Computed values

PBEsol run on Zr₃Co₃Zn₂Hg (Amm2), biaxially strained by -1.5% in the (001) plane finished: volume = 15 Å³ per atom